Calculated properties

crystal; symmetry; system; theory; remark; result
rock salt magnesium oxide; -; complex of a Sc atom occupying a Mg lattice site and a Mg vacancy, charge state 0, total spin 1/2, point group approx. Cs; DD-PBE0 on HSE06 geometries; HSE06, which gave the structure, may spread the hole too far; "total spin population on the Mg atoms -0.01 electrons; total spin population on the O atoms 1.01 electrons; total spin population on the Sc atoms 0.00 electrons"
alpha-aluminum oxide; -; C atom occupying an O lattice site, total spin moment of 0 μB in the +2 charge state and 1 μB in the +1 charge state; r2SCAN; "it has rearranged away from the named sites; a lower electronic state was found; one charge is never the lowest (negative U); from an extrapolated curve; such barriers missed their lab check, and real ones can be far lower"; classical thermal barrier for electron capture from the 1D configuration-coordinate model, starting charge state +2 0.10 eV
interstitial of H within the atomic layer of free-standing single-layer GaSe; -; -; r2SCAN+rVV10 with spin–orbit coupling; such values missed their lab check; "transition level ε(+/-) measured from the VBM 1.32 eV; transition level ε(+/-) measured down from the CBM 1.25 eV; CTL (+1/-1) w.r.t. vacuum -4.74 eV"
gaseous InFBr; -; name: bromofluoroindium; binary-encounter-Bethe (BEB) theory on G0W0 levels//ωB97X-D3(BJ); not checked against measurements; "total electron impact ionisation cross-section at 10 eV 0.0512 Å²; total electron impact ionisation cross-section at 12 eV 0.478 Å²; total electron impact ionisation cross-section at 15 eV 1.77 Å²; total electron impact ionisation cross-section at 20 eV 3.88 Å²; total electron impact ionisation cross-section at 30 eV 6.51 Å²; total electron impact ionisation cross-section at 50 eV 8.83 Å²"
amorphous In-Ga oxide (In:Ga = 2:1); -; "O atom (bonded to 4 In; 3.37 Å from the defect) at an O vacancy holding two H (charge +2; as one H on metal and a hydroxyl; the missing O was bonded to 2 In and 2 Ga; nearest metals Ga at 1.9 Å, In at 2.2 Å, In at 2.3 Å, Ga at 3.3 Å and Ga at 3.5 Å)"; r2SCAN; "such values missed their lab check; a learned potential made the glass; the sign means little, as η is near 1"; "¹⁷O quadrupole coupling C_Q (eQV_zz/h) 1.60 MHz; electric-field-gradient (EFG) asymmetry η 0.93"
shorted parallel-plate capacitor made of (0001)-oriented WZ Al0.67Sc0.33N and (111)-oriented, titanium-terminated TiN electrodes; -; 8 cation planes thick, ordered alloy with zigzag chains of the rarer cation, rock-salt TiN strained to fit the film, abrupt single-domain model, polarized from bottom to top, with one N vacancy in the layer of cation plane 3 from the bottom, one per 55 Å², neutral cell; LDA on r2SCAN+rVV10 geometries; "not checked against measurements; the electrode is strained by up to 5.6%"; vacancy formation energy E_f (N2 reference at 0 K, no correction) 4.87 eV
pristine Mo(110) slab; -; band of the symmetric C-H stretch of CH3 bonded to Al (one mode per cell) at the reacting site after the step AlMe3 → AlMe2* + Me*, lateral cell size 1.1 nm²; PBEsol; "such values missed their lab check in r2SCAN+rVV10; the product may have lower forms"; harmonic vibrational wavenumber ν̃ 2937 cm-1
3C-silicon carbide; F-43m; Rh atom occupying a Si lattice site, total spin moment of 1 μB in the 0 charge state and 2 μB in the -1 charge state; r2SCAN; "one charge would lose its carrier to a band; such energies were too low in their lab check"; "vertical photoionization energy for electron emission from charge state -1 0.14 eV; Eem for hole capture at q = -1 (vertical, if radiative) 1.58 eV"
reaction CH3* → CH2* + H* on Si-terminated tetragonal MoSi2(112) precovered with 6.5 CH3 per nm²; -; simulation cell of 1.24 nm² in the surface plane; rev-vdW-DF2; "this method missed its lab check on clean surfaces' barriers; the layer has a lower arrangement that the search missed; the surface itself rearranges; the layer rearranges into a higher form than its reference, and a lower one may exist; may include a further rebuilding of the surface"; difference in gas-referenced transition-state energy between the covered and clean surfaces (covered − clean) 0.41 eV
AlN (wurtzite), Li content 12.5% and Si content 25% of cation sites; -; unstressed, one Al30Si12Li6N48 SQS, +P to −P along the lowest unconstrained path located, 48 f.u. switched; r2SCAN; not checked against measurements; ferroelectric switching energy barrier 83.9 meV per formula unit
A-type lanthana; -; Ge atom occupying a La lattice site, q = -2, S = 1/2, approximately C1 symmetry; DD-PBE0 on HSE06 geometries; this charge is never the stable one; "total spin population on the Ge atoms 0.49 electrons; total spin population on the La atoms 0.16 electrons; total spin population on the O atoms 0.35 electrons"
amorphous InGaZnO_x (In/Ga/Zn molar ratio 2/3/1); -; O atom (neighbours Zn at 1.96 Å (which has 4 O), Zn at 2.02 Å (4 O), In at 2.15 Å (5 O), In at 2.20 Å (5 O)), defect-free, melt-quenched sample 1, broadened by 1 eV, energy scale aligned to the experimental peak of ZnO; r2SCAN with a full core hole; "not checked against measurements; a learned potential made the glass"; "O K-edge absorption cross section at the 1st of 3 peaks 0.89 Mb; O K-edge absorption cross section at the 2nd of 3 peaks 1.01 Mb; O K-edge XAS peak height (absolute cross section, 3rd of 3 peaks) 0.50 Mb"
cobalt monosilicide; P213; freestanding 0.66 nm (100) film, 12-atomic-layer slab, both sides Co/Si-terminated and cleaved 0.87 Å above the next Co/Si plane, top side covered by an ordered Cl overlayer (5.2 atoms nm⁻²), at 300 K, current parallel to the more conductive in-plane <100> axis, atomic-sphere projection; r2SCAN; "a lower magnetic state may have been missed; magnetic here, unlike the bulk, perhaps spuriously; functionals differ widely on its moments; very sensitive to the Fermi level"; "fraction of the ballistic conductance carried by layer 6 from the top (Si) 1.1 %; fraction of the ballistic conductance carried by layer 7 from the top (Si) 0.9 %; fraction of the ballistic conductance carried by layer 8 from the top (Co) 9.6 %; fraction of the ballistic conductance carried by layer 9 from the top (Co) 24.3 %; fraction of the ballistic conductance carried by layer 10 from the top (Si) 3.3 %; fraction of the ballistic conductance carried by layer 11 from the top (Si) 2.2 %"
monoclinic HfO2; P21/c; Ba on Hf's site next to a vacancy of O, charge +1, spin 1/2, on the O site with 3 Hf at a mean 2.08 Å, about C1 symmetry, nucleus: Hf with 7 O at 2.05 to 2.19 Å, 2.07 Å from the atom with the most spin; PBEsol on HSE06 geometries; "this charge is never the stable one; the isotropic part lacks core polarization"; "¹⁷⁷Hf Fermi contact hyperfine interaction -18.9 MHz; ¹⁷⁷Hf anisotropic hyperfine parameter b (A∥ = a + 2b) 0.31 MHz"
the aqueous cleavage of the Si-O bond of Si(OH)2F-OSi(OH)3 (a cluster model of SiO2) by water; -; 4 further explicit waters, in pure water, associative path; ωB97M-V/C-PCM//B3LYP-D4; this method missed its lab check; "ΔG(separated reactants → reactant complex) at 25 °C 4.4 kJ mol⁻¹; Gibbs energy of activation Δ‡G for TS1 measured from the isolated reactants (formation of the Si-O bond, 25 °C) 34.8 kJ mol⁻¹; free-energy difference at 25 °C (first intermediate, an adduct, minus separated reactants) 37.0 kJ mol⁻¹; ΔG(separated reactants → TS2) at 25 °C (H transfer) 52.3 kJ mol⁻¹; relative Gibbs energy of the adduct INT2 (25 °C, separated reactants as zero) 49.5 kJ mol⁻¹; ΔG(TS3, H transfer) vs. separated reactants at 25 °C 56.9 kJ mol⁻¹"
elementary step H2* → 2H* on Ir(211) in the presence of 2.2 acac* per nm²; -; 1.82 nm² cell, acac: acetylacetonate; RPBE//rev-vdW-DF2; "it may split as it lands; the saddle is mainly another motion than the bond's breaking"; ETS − EIS, with the adsorbed reactant as initial state 0.36 eV
pristine Rh(111) slab; -; "band of the antisymmetric Mo-F stretch of F bonded to Mo and Rh (the lower in wavenumber of 2 such; one mode per cell) at the reacting site after the step MoF6 → MoF5* + F*, lateral cell size 1.0 nm²"; rev-vdW-DF2; "such values missed their lab check in r2SCAN+rVV10; the product may have lower forms"; harmonic vibrational wavenumber ν̃ 381 cm-1
gas-phase protolysis Ti(CH3)2Cp2 + CH3OH → Ti(CH3O)(CH3)Cp2 + CH4; -; -; ωB97X-D3(BJ); -; "Ti–C interatomic distance for the bond that reacts in the first reactant 2.14 Å; Mayer bond index for the Ti-C bond that reacts in the first reactant 1.11; Hirshfeld charge q_Ti in reactant 1 0.34 e; d(H–O) of the reacting bond in the second reactant 0.96 Å; Mayer bond order (MBO) of the reactive H–O bond in the second reactant 0.98"
Ga dangling bond (backed by two As and one O) with added SH near the interface of Al2O3 on cation-terminated In0.5Ga0.5As(001); -; 0.3 Å from interface 2 on the In0.5Ga0.5As side, bottom cation-terminated In0.5Ga0.5As(001) surface in contact with Al2O3; HSE06; "one site in one model; shallow levels aren't counted; a lower structure may be missing; the passivant also bonds to other atoms"; equilibrium defect charge state across the full band gap of In0.5Ga0.5As 0.00 e
Al(N(CH3)2)Br2 adsorbed on the Al-terminated (110) surface of D0₂₃ ZrAl3; -; -; r2SCAN+rVV10//rev-vdW-DF2; the same calculation in rev-vdW-DF2 missed its lab check on binding energies; "adsorption Gibbs free energy ΔG_ads(T, p) at T = 200 °C and p = 10 Pa, harmonic approximation -1.45 eV; adsorption Gibbs free energy ΔG_ads(T, p) at T = 300 °C and p = 10 Pa, harmonic approximation -1.16 eV; adsorption Gibbs free energy ΔG_ads(T, p) at T = 400 °C and p = 10 Pa, harmonic approximation -0.87 eV"
rhodium silicide; Pnma; Pt diffusion via vacancies, Si sublattice, paired with V_Si, lattice parameters b < a < c; RPBE on r2SCAN geometries; "not checked against measurements; an upper bound; activation energies built on it missed their lab check"; "activation energy for migration in the [010] direction 0.63 eV; upper bound on the barrier to 3D long-range migration, Em 1.82 eV; maximum saddle-point energy of the dopant-moving jumps, with the lowest dopant–vacancy pair as zero 0.03 eV"
w-aluminum nitride; -; complex of a Zr atom occupying an Al lattice site and the H interstitial, Cs-symmetric defect, net charge 0; RPBE at r2SCAN's lattice; -; interatomic distance d_H–Al from the defect H, averaged over 2 adjacent Al atoms 1.818 Å
reaction Al(CH3)3* → Al(CH3)2* + CH3* on Al-terminated γ-TiAl(110) precovered with 8.8 CH3 per nm²; -; simulation cell of 1.37 nm² in the surface plane; RPBE//rev-vdW-DF2; "the layer has a lower arrangement that the search missed; the saddle has no imaginary mode on a rigid slab; the surface itself rearranges; the layer rearranges into a higher form than its reference, and a lower one may exist; the search may have missed a lower arrangement of the layer; may include a further rebuilding of the surface; the layer is metastable"; ETS relative to the gas-phase reactant 4.04 eV
P21/c HfO2 co-doped with 6.25% Y and 3.12% Ce on the cation sublattice, charge-compensated by vacancies on 1.56% of O sites; -; stress-free, Hf29Y2CeO63 SQS supercell, one configuration; LDA; not checked against measurements; mean optical dielectric constant 5.02
pristine (110) facet of Ta; -; ordered monolayer of the phosphonic acid C11H23O3P (R-PO(OH)2 → RPO3H* + ½ H2, R = undec-10-enyl); r2SCAN+rVV10 on rev-vdW-DF2 geometries; "not checked against measurements; a small difference, which magnifies errors"; "ΔE per added molecule (3.72 → 4.35 molecules/nm², ΔE < 0 favorable) -3.3 eV; ΔE per added molecule (4.35 → 5.21 molecules/nm², ΔE < 0 favorable) -2.9 eV"
Pt2Al3; P-3m1; free-standing 0.76 nm diameter [2-1-10] nanowire, 12 atoms per repeat, as Al7Pt5, 300 K, current along the wire; PBEsol + non-self-consistent spin-orbit coupling on rescaled r2SCAN geometries; not checked against measurements; "ballistic Landauer conductance at μ − EF = -0.2 eV 3.35 G₀; ballistic Landauer conductance at μ − EF = -0.1 eV 3.12 G₀; ballistic Landauer conductance at μ − EF = +0.1 eV 4.07 G₀; ballistic Landauer conductance at μ − EF = +0.2 eV 3.50 G₀"
isolated Mo adatom on Pt(111) covered with 0.25 ML of S; -; -; PBEsol; "the same calculation in r2SCAN+rVV10 missed its lab check on metal adatoms; the adatom is metastable, as it's lower once it enters or rearranges the surface; the added element's arrangement is assumed"; E_ads (vs. isolated atom, negative = bound) -5.078 eV
hafnon (hafnium silicate); -; complex of Si on the Hf site and Si on the Hf site, charge +2, spin 1, about C1 symmetry, nucleus: O with 1 Si at 1.59 Å and 1 Hf at 2.08 Å, 3.07 Å from the atom with the most spin; r2SCAN on HSE06 geometries; -; "¹⁷O NQCC -3.08 MHz; net spin within the atom's Voronoi cell 0.045 electrons"
rearranged form of amorphous SiO2 with OH; -; recoil ejection of Si from the surface, kick along the outward normal to the Si atom and not to its ligands, which has 4 Si-O bonds to the surface or its ligands and lies 2.57 Å below the highest atom, 1.45 nm² cell at 0 K; PBEsol on r2SCAN geometries; "not checked against measurements; a learned potential made the glass"; unrelaxed removal energy of neutral Si (all atoms fixed) 21.32 eV
tetragonal BTO; P4mm; Pb atom occupying a Ti lattice site; r2SCAN; the perfect host is probably unstable at 0 K; "minimum Pb–O interatomic distance in charge state 0 2.11 Å; Δr(Pb) from the lattice site, q = 0 0.09 Å; minimum Pb–O interatomic distance in charge state -2 2.27 Å; Δr(Pb) from the lattice site, q = -2 0.05 Å"
SiMe2(NMe2)2 adsorbed on fluorinated anatase TiO2(101), with 5.2 terminal F and 5.2 bridging F per nm²; -; intact molecule, surface coverage 0.86 nm^-2; r2SCAN+rVV10; the gap nearly closes, so it's sensitive to the cell and method; "minimum nonbonded H(ads)···F(surf) distance 2.35 Å; largest Si-N bond length change upon adsorption 0.035 Å; largest Si-C bond length change upon adsorption -0.021 Å"
amorphous InGaZnO_x (In/Ga/Zn molar ratio 2/1/2); -; Zn atom (bonded to 4 O at 1.89 to 2.09 Å), defect-free, melt-quenched sample 6; HSE06 on r2SCAN geometries; "such values missed their lab check; a learned potential made the glass"; C_Q(⁶⁷Zn) 21.8 MHz